First-principles data

Ga2Al2PSbAs2 (Pm, No. 6) by r2SCAN+D3(BJ) -> excess enthalpy over a mechanical mixture of Pmm2 Ga2Al2PAs3 and Pmm2 Ga2Al2PSb3 18.21 meV atom⁻¹